Simulation summary

- rutile manganese(IV) oxide, element: Mn: r2SCAN+U+V (U and V by linear response) largest atomic magnetic moment from r²SCAN+U+V 2.74 μ_B